First-principles data

| Crystal | Space group | Case | Theory | Remark | Result |
|---|---|---|---|---|---|
| adsorbate-free Mo (110) facet | - | surface Mo atom (bonded to 10 Mo, and to N of the adsorbate; level with the adsorbate-free surface's top heavy atom) beside intact adsorbed trisilylamine, adsorbed at a surface density of 0.89 × 10¹⁴ per cm² | r2SCAN ΔSCF on r2SCAN+rVV10 geometries | its lab check passed, but had no case like this; partly dissociated, with a bond stretched by over 18%; at best metastable, as a reacted form is lower | Mo 3d5/2 binding energy (referenced to the Fermi level, calibrated to one measured line) 227.82 eV; EB(Mo 3d5/2) − EB(substrate Mo 3d5/2) -0.07 eV; initial-state contribution to the Mo 3d5/2 core-level shift relative to the substrate peak 0.04 eV; relaxation contribution to the Mo 3d5/2 chemical shift with respect to the substrate peak -0.11 eV |
| Ti on Hf's site in a stack of amorphous HfO2 between Ti3AlC(001) electrodes | - | 2.2 Å from the electrode's outer plane at interface 1, at a site bonded to 1 Al + 5 O, 7.2×10¹³ per cm² | LAK | one site in one model; includes a wider rearrangement of the stack; far spins add noise; not checked against measurements | formation energy at the electrode's Fermi level (against hcp Ti and hcp Hf) 0.59 eV |
| orthorhombic NiSbZr | Pnma, no. 62 | relaxed using the r2SCAN functional, b the shortest axis and c the longest | r2SCAN + SOC | - | resistivity–mean free path product for transport along a, constant-λ approximation 15.6 ×10⁻¹⁶ Ω m²; ρ₀λ product along b (constant mean free path approximation) 24.3 ×10⁻¹⁶ Ω m²; ρλ along the c axis at constant λ 29.7 ×10⁻¹⁶ Ω m²; ρ·λ (constant-MFP model, with ρ taken as 3/Tr σ) 21.6 ×10⁻¹⁶ Ω m² |
| gaseous ZrClBr⁻ | - | doublet, anion of: bromochlorozirconium | ωB97M-V//ωB97X-D3(BJ) | a ground state's spin is unsure | quartet–doublet electronic energy gap (EQ − ED) 0.35 eV |